Q: What does ωB97X-D3(BJ) give for the gas-phase ligand exchange ScCl3 + SiF4 → ScCl2F + SiClF3?
A: The S(TS) − S(reactants) at 298 K and 1 bar, singlet path, reactants at infinite separation is -158.5 J/(mol K) and the zero-point part of the transition-state enthalpy, singlet route, relative to infinitely separated reactants is 2.4 kJ/mol.

Q: What does ωB97X-D3(BJ) give for the gas-phase ligand exchange Ta(CH3)3Cl2 + Ga(CH3)3 → Ta(CH3)4Cl + Ga(CH3)2Cl?
A: The entropy of the singlet transition state for step 1 of 2 relative to the separated reactants at 298 K and 1 bar is -191.6 J/(mol K) and the ΔZPE‡ relative to separated reactants (singlet path, step 1 of 2) is 7.2 kJ/mol.